Computed values

| Compound | Space group | Case | Functional | Remark | Result |
|---|---|---|---|---|---|
| clean Si(100)-p(2×2) asymmetric-dimer surface after addition of 13.5 F/nm² | - | one impact of a neutral 50 eV Ar atom, incident at 75° from the normal, on a line that passes 1.42 Å from F 0.9 Å above the top and 1.69 Å from F 0.3 Å above the top, slab at 0 K, depths below the host's highest atom, negative above it | r2SCAN molecular dynamics | one trajectory, not a mean | increase in potential energy at t = 26 fs 0.55 eV; increase in potential energy at t = 30.2 fs 0.37 eV; increase in potential energy at t = 40.5 fs 4.16 eV; increase in potential energy at t = 56.5 fs 1.81 eV; increase in potential energy at t = 87.4 fs 3.32 eV; increase in potential energy at t = 118.2 fs 2.84 eV |
| NiSi$_{2}$ | #225 | (311) face, outer planes as cut: Si/Si/Ni/Si at depths of 0.0/0.8/1.2/1.6 Å | optB88-vdW//rev-vdW-DF2 | not checked against measurements; in this method the crystal is unstable against its neighbouring phases | surface energy γ (at mid-range chemical potentials) 1.45 J m⁻² |
| the reaction Co(CO)3(NO)* → Co(CO)3* + NO* on Co(0001) | - | - | RPBE//rev-vdW-DF2 | a ligand is bound by another atom than usual; it probably has a faster way to split | forward activation barrier from the adsorbed reactant 0.11 eV |
| appearance of F⁺ from gaseous SbFBr$_{2}$ under electron impact (co-products: SbBr$_{2}$ + 2 e⁻) | - | - | r2SCAN-D4//ωB97X-D3(BJ) | not checked against measurements | thermochemical threshold at 0 K 22.07 eV |